{"compound": "In2Te (100)", "space_group": "Cmcm", "system": "8.7 Å thick layer", "method": "r2SCAN+SOC", "work function φ [eV]": 4.20}
{"compound": "CrB-type YGe (100)", "system": "8.5 Å thick layer", "method": "GGA-PBEsol", "work function φ [eV]": 3.82}
{"compound": "Ta2NbP3", "system": "(10-10)-oriented film, thickness ≈ 10 Å, indexed as {11-20} in the underlying hexagonal cell, W substituted for the outermost Ta", "method": "HISS+SOC", "work function φ [eV]": 4.45}
{"compound": "niobium ditelluride", "system": "2D form", "method": "vdW-DF3-opt2", "work function φ [eV]": 5.26}
{"compound": "BaIr4Ge6 (001)", "space_group": "I-42m", "system": "4.5 Å thick layer", "method": "GGA-PBEsol", "work function φ [eV]": 4.81}
{"compound": "TaMoN", "space_group": "P4/nmm", "system": "(101) surface, 5.7 Å film", "method": "GGA-PBEsol", "work function φ [eV]": 4.57}
{"compound": "YCo2AlC (100)", "space_group": "Cmcm", "system": "7.6 Å thick layer", "method": "HSE06 hybrid DFT", "work function φ [eV]": 4.13}
{"compound": "Hf2TaSe6", "space_group": "R-3", "system": "2D form, number of layers: 4", "method": "v2-sregTM", "work function φ [eV]": 5.03}
{"compound": "neptunium tribromide (0001)", "space_group": "P6_3/m", "system": "6.5 Å thick layer", "method": "PBEsol+SOC", "remark": "doubtful", "work function φ [eV]": 4.39}
{"compound": "YMn2Ga4 (101)", "space_group": "I4/mmm", "system": "4.0 Å thick layer", "method": "HSEsol", "work function φ [eV]": 4.62}
{"compound": "Y8RuCu2", "system": "(110)-oriented film, film thickness ~10 Å, plane indexed on the ordered lattice, La replacing the outermost Y atoms", "method": "r2SCAN meta-GGA", "remark": "doubtful", "work function φ [eV]": 2.89}
{"compound": "Zn2SnAs3 (010)", "space_group": "Cc", "system": "6.1 Å thick layer", "method": "GGA-PBEsol", "work function φ [eV]": 5.43}